First-principles data

Within GGA-PBEsol, a (1 0 0) slab of InGa$_4$As$_5$ (I$\bar{4}$m2) (4.1 Å film) is found to have an electron affinity (EA) of 3.83 eV.
A free-standing 2D crystal of CaS$_2$C$_2$O$_6$F$_6$ (R$\bar{3}$) (2 layers) was studied in HSE06+D3, where its electron affinity (EA) equals 0.83 eV.
Within optB86b-vdW, the (100) surface of Al5P2AsSb2 (Imm2) (8.2 Å film) is found to have an electron affinity (EA) of 4.27 eV.
Within GGA-PBEsol, a thin (010)-oriented layer of Cd$_4$ZnS$_5$ (about 10 Å thick ({110} on the underlying cubic axes), with O for the outermost S) is found to have an electron affinity (EA) of 4.55 eV.
A (1 0 0) slab of CsCaMnCl$_6$ (C2) (3.5 Å film) was studied in PBEsol+SOC, where its electron affinity (EA) equals 5.52 eV.
A free-standing 2D crystal of TiPtSe$_4$ (C2/m) (2 layers) was studied in optB88-vdW, where its electron affinity (EA) equals 5.01 eV.
A free-standing 2D crystal of alpha-ZrNCl (Pmmn) (2 layers) was studied in rVV10, where its electron affinity (EA) equals 4.73 eV.
Within HISS, a (1 1 1) slab of vacancy-ordered double perovskite K$_2$TiCl$_6$ (Fm$\bar{3}$m) (11.2 Å film) is found to have an electron affinity (EA) of 4.06 eV.
A (10$\bar{1}$0) slab of InSbSe$_2$ (R$\bar{3}$m) (9.6 Å film) was studied in DFT-LDA, where its electron affinity (EA) equals 4.40 eV.
A (0 0 1) slab of YGaF$_6$ (Fm$\bar{3}$m) (16.2 Å film) was studied in r²SCAN+D3(BJ)-ATM, where its electron affinity (EA) equals 3.13 eV.
Within vdW-DF3-opt2, a neutral O-site vacancy (VO) (site 5 of 5) in a sheet of B$_2$S$_2$O$_9$ (52-atom cell) (remark: doubtful) is found to have an electron affinity (EA) of 2.96 eV.
The (11-20) surface of Sc2Te3 (R-3) (7.0 Å film) was studied in EV93, where its electron affinity (EA) equals 4.13 eV.
Within DFT-LDA, a sheet of Te2Se (P63mc) (1 layer) (remark: doubtful) is found to have an electron affinity (EA) of 5.26 eV.
A (1 0 0) slab of In$_4$GaP$_5$ (I$\bar{4}$m2) (8.2 Å film) was studied in vdW-DF2, where its electron affinity (EA) equals 4.43 eV.
A (1 0 0) slab of Pb$_4$Se$_3$Te (Imm2) (15.5 Å film) was studied in DFT-LDA, where its electron affinity (EA) equals 4.35 eV.
Within HSE06 hybrid DFT, a (0 1 0) slab of NaSnF$_2$Br (P2$_1$/m) (8.1 Å film) is found to have an electron affinity (EA) of 1.92 eV.